Calculated properties

- Ni4Al3Si in R3, (21-31) surface, slab: large: the study of adsorption in BEEF-vdW (on RPBE's structures) BEEF-vdW ensemble uncertainty in the Cl adsorption energy 0.13 eV, BEEF-vdW uncertainty in the adsorption energy of OH 0.26 eV, Bayesian error estimate (BEEF-vdW) for the difference in chlorine and OH adsorption energies 0.17 eV
- AlB2-type ScZn2, (11-20) face, slab: large: the study of adsorption in BEEF-vdW (on RPBE's structures) BEEF-vdW ensemble uncertainty in the Cl adsorption energy 0.20 eV, BEEF-vdW uncertainty in the adsorption energy of OH 0.26 eV, Bayesian error estimate (BEEF-vdW) for the difference in chlorine and OH adsorption energies 0.13 eV
- PdTi4Te8 in #164, (0001) face, slab: large: the study of adsorption in BEEF-vdW (on RPBE's structures) BEEF-vdW ensemble uncertainty in the Cl adsorption energy 0.18 eV
- AgMg8Cd7Te16 in Pm, (100) surface, slab: large: the study of adsorption in BEEF-vdW (on RPBE's structures) BEEF-vdW ensemble uncertainty in the Cl adsorption energy 0.19 eV
- IrZn2Al4 in #63, (111) face, slab: large: the study of adsorption in BEEF-vdW (on RPBE's structures) BEEF-vdW ensemble uncertainty in the Cl adsorption energy 0.16 eV, BEEF-vdW uncertainty in the adsorption energy of OH 0.22 eV, Bayesian error estimate (BEEF-vdW) for the difference in chlorine and OH adsorption energies 0.14 eV